Compound	System	Method	Remark	s-channel spin population in the atom's projector augmented-wave sphere [electrons]	p-electron spin moment of the atom within its PAW sphere [electrons]	d-orbital spin population in the atom's PAW sphere [electrons]
amorphous InGaZnO4 cooled from the melt at 3 K/ps	Ga atom (neighbours O at 1.84, 1.84 and 2.02 Å; nearest metal Zn at 2.78 Å; 2.04 Å from the defect) with the most spin in its sphere at an O vacancy (charge +1; the missing O was bonded to 1 In, 1 Ga and 2 Zn; nearest metals Zn at 1.9 Å, Ga at 2.0 Å, In at 2.5 Å, Zn at 2.9 Å and Ga at 3.7 Å)	r²SCAN	a learned potential made the glass; this form is never the stable one in HSE06	0.155	0.121	0.002